formula, space group, system, theory, remark, result
bare GaAs(110), -, "C atom (in C2H5; bonded to 3 H and C) of reacted GaEt3 (split into C4H10Ga (on As) and C2H5 (on Ga)), coverage 0.74 per nm²", PBEsol ΔSCF on r²SCAN+rVV10 geometries, "its lab check passed, but had no case like this; other products may be lower", "core-level C 1s binding energy (from the vacuum level of the adsorbate-free surface, calibrated to one measured line) 289.28 eV"
"hydroxylated anatase TiO2(001), with 4.7 terminal OH per nm²", -, "C atom (bonded to H and 2 C; one of 4 alike) of intact adsorbed benzotriazole, coverage 0.78 per nm²", r²SCAN on r²SCAN+rVV10 geometries, the real surface's full reconstruction is left out, "Bader charge of C (ground state) 0.03 e; Bader charge of C (with the core hole, counting its charge) -1.24 e; adsorbate's gain of Bader electrons with the core hole (which overstates the charge transfer) 0.09; range of the initial-state C 1s shifts over the like atoms (highest less lowest) 0.19 eV"
cubic Y2O3, -, "Cu-for-Y substitution, 6-fold O-coordinated Y site, mean distance 2.28 Å, total magnetic moment 1 μB for q = -1 and 0 μB for q = -2", DD-r²SCAN, it has rearranged away from the named sites, mass-weighted displacement ΔQ between the charge states (-1/-2) 4.85 amu^½ Å; largest displacement of an atom between the charge states (-1/-2) 0.50 Å
"amorphous multicomponent oxide with In, Ga and Zn cations in a mole ratio of 1:1:4", -, "Zn atom (bonded to 4 O; to 5 O without the defect; 2.42 Å from the defect) at an O vacancy holding two H (charge +2; as one H on metal and a hydroxyl; the missing O was bonded to 1 In, 1 Ga and 2 Zn; nearest metals Ga at 1.9 Å, Zn at 2.0 Å, In at 2.6 Å, Ga at 3.3 Å and Zn at 3.5 Å)", DFT (r2SCAN), "not checked against measurements; a learned potential made the glass; the structure isn't a minimum in HSE06; without the cell's charged background, about 0.2 eV higher per unit of positive charge; with the core hole its sign may differ", initial-state Zn 1s binding-energy shift (relative to its element's mean in the defect-free film) 0.59 eV; initial-state Zn 1s binding-energy shift (relative to the same atom without the defect) 0.43 eV
amorphous In-Ga oxide (In:Ga = 1:5), -, "Ga atom (neighbours O at 1.87, 1.88, 1.89 and 2.05 Å; H at 1.74 Å; nearest metal In at 3.02 Å; 1.74 Å from the defect) at an O vacancy holding two H (charge 0; as two H on metals; the missing O was bonded to 1 In and 2 Ga; nearest metals Ga at 2.0 Å, In at 2.0 Å, Ga at 2.4 Å, Ga at 3.0 Å and Ga at 3.2 Å)", HSE06 ΔSCF on r²SCAN geometries, not checked against measurements; a learned potential made the glass, core-level Ga 2p binding-energy shift (relative to its element's mean in the defect-free film) -0.17 eV
TaC, "Fm-3m, No. 225", Y-for-Ta substitution, optB86b-vdW on r²SCAN geometries, not checked against measurements, solution energy (against bulk Y and bulk Ta) 0.49 eV
CoSi2, "Fm-3m, No. 225", "La diffusion by exchange with a vacancy, on the Si sublattice, in a pair with one Si vacancy", PBEsol on r²SCAN geometries, the same calculation in r2SCAN missed its lab check; a structure wasn't relaxed in its final electronic state; an upper bound, activation energy of diffusion at a fixed vacancy concentration -0.39 eV
Zn2SnO4 (P4122) with 6.25% of the Zn sites occupied by Sb (1.5×10²¹ cm⁻³), -, "neutral dopant in a periodic supercell, site coordinated by 4 O, undoped r2SCAN lattice parameters, site symmetry 2, without SOC", DFT (r2SCAN), not checked against measurements, Fermi level above the conduction band edge (undoped host with as many electrons in jellium) 1.388 eV